First-principles data

Li7 O6 Ta1 in R3, #146; HSE06; calculated minimum direct energy gap 6.40 eV; calculated fundamental gap including spin–orbit effects 6.14 eV; density 4.23 g/cm^3; formation energy ΔE$_{cp}$ relative to the most competing phases 32 meV per atom